Computed values

At the r2SCAN meta-GGA level, Ga3AlP3As(100) surface (Pmm2, #25) (9.7 Å film) shows an IP of 5.53 eV.
At the HISS+SOC level, Rb3CoH6(110) surface (Fm-3m, #225) (6.0 Å film) shows an IP of 4.50 eV.
At the SCAN+rVV10 level, CrAsTe(100) surface (Pca2_1, #29) (6.3 Å film) shows an IP of 5.30 eV.
According to r²SCAN+D3(BJ), a sheet of Sn4GeS5Se5 (Cm, #8) (2 layers) (remark: doubtful) has an IP of 6.60 eV.
According to WC, Cd2ZnTe3(010) surface (Cc, #9) (6.7 Å film) has an IP of 5.33 eV.
At the r²SCAN+D3(BJ) level, the (001) surface of Ba3GeO (Pnma) (11.2 Å film) shows an IP of 1.76 eV.
At the DFT (PBEsol) level, InGaSb2(100) surface (Pmn2_1, #31) (11.1 Å film) shows an IP of 4.51 eV.
At the BEEF-vdW level, a sheet of CaMnCl4 (P2/m, #10) (1 layer) shows an IP of 6.94 eV.
According to WC, Cs4TeHI(100) surface (I4mm, #107) (5.6 Å film) has an IP of 2.42 eV.
At the r2SCAN meta-GGA level, the (001) surface of Ba2SeTe (Pmmn) (9.6 Å film) shows an IP of 4.24 eV.
At the HSE06 hybrid DFT level, the (100) surface of SrCaTe4 (P4/nbm) (3.4 Å film) shows an IP of 5.14 eV.
According to rev-vdW-DF2, Fr2ThI6(10-10) surface (P-3m1, #164) (21.8 Å film) has an IP of 5.73 eV.
At the HISS level, the (11-20) surface of BaVF6 (R-3m) (7.4 Å film) shows an IP of 9.70 eV.
According to HSE06 hybrid DFT, the (100) surface of Cs2RhF4Cl2 (I4/mmm) (10.4 Å film) has an IP of 7.51 eV.
According to DFT (PBEsol), PbSnTe2(11-20) surface (R3m, #160) (6.6 Å film) has an IP of 4.39 eV.
At the DFT (PBEsol) level, NaHClBr(010) surface (Cm, #8) (8.8 Å film) shows an IP of 6.86 eV.
At the r2SCAN meta-GGA level, the (001) surface of Li3Ba2NbN4 (C2/c) (4.8 Å film) shows an IP of 2.42 eV.
According to HISS, Cd2Hg2STe3(010) surface (Cm, #8) (4.5 Å film) has an IP of 6.05 eV.
At the DFT (PBEsol) level, Li4CuNBr2(100) surface (Immm, #71) (3.6 Å film) shows an IP of 4.48 eV.
At the DFT (PBEsol) level, HgZn2Te3(11-20) surface (P3m1, #156) (8.8 Å film) shows an IP of 5.11 eV.
According to HSE06 hybrid DFT, a (110) film of NaBa2RuO6 (about 12 Å thick, with N for the outermost O) has an IP of 4.69 eV.
At the DFT (PBEsol) level, the (11-20) surface of CsY2TlSe4 (P-6m2) (8.3 Å film) shows an IP of 4.44 eV.
According to HSE06+D3(BJ), a sheet of TiS2 (titanium disulphide) (C2/m, #12) (2 layers) (remark: doubtful: this k-mesh is coarse for a metal) has an IP of 6.27 eV.
At the DFT (PBEsol) level, AgBi2S3Cl(010) surface (P2_1/m, #11) (6.0 Å film) shows an IP of 5.40 eV.
At the vdW-DF2 level, the (100) surface of Ca2CdBi2 (Cmc21) (4.7 Å film) shows an IP of 4.72 eV.
At the r2SCAN meta-GGA level, Ba2InO3Br(100) surface (P4/nmm, #129) (8.5 Å film) shows an IP of 5.07 eV.
At the r2SCAN meta-GGA level, LiGeBiTe3(11-20) surface (P3m1, #156) (6.4 Å film) shows an IP of 4.95 eV.
At the DFT (PBEsol) level, AcOH(10-10) surface (R-3m, #166) (3.6 Å film) shows an IP of 4.75 eV.
According to sX-LDA, Ruddlesden–Popper dipotassium nickel tetrafluoride(001) surface (13.0 Å film) (remark: not the ground state) has an IP of 7.90 eV.
According to HISS, a (100) film of InP (indium monophosphide) (about 14 Å thick) has an IP of 5.98 eV.
At the DFT (PBEsol) level, the (010) surface of HgIn2PbCl4 (C2/m) (8.7 Å film) shows an IP of 5.16 eV.
According to r²SCAN+D3(BJ), the (11-20) surface of RbLiSnCl6 (P312) (9.7 Å film) has an IP of 6.86 eV.